Calculated properties

1. free-standing (001) slab of polar orthorhombic (Pca21) HfO2 with 7 cation layers, polar axis along c, clean surfaces, labeled by the as-cut polarization: PBEsol on r²SCAN+rVV10 geometries (remark: not checked against measurements; the film left that phase as it relaxed, and what it became depends on the search) surface excess energy per unit area relative to the parent crystal, averaged over both sides 1.593 J/m², total energy relative to the bulk m-phase (P21/c) 432.1 meV per cation, vacuum level step across the film (positive-polarization side minus negative-polarization side) -0.05 eV